First-principles data

hydroxylated α-cristobalite SiO$_2$(101) (single silanols, 4.9 OH/nm²), band of the C-C stretch of CH bonded to two C and Ru (mixed with the bend of CH bonded to two C and Ru; the higher in wavenumber of 2 such; 2 modes per cell) at the reacting site before the step O-Ru(C5H5)* + HCOOH → O-Ru(O2CH)* + CpH (earlier: RuCp2 binds at O-H and loses Cp as CpH), cell area 1.6 nm² by PBEsol (remark: such values missed their lab check in r2SCAN+rVV10) → harmonic wavenumber (intensity-weighted mean) 1352 cm-1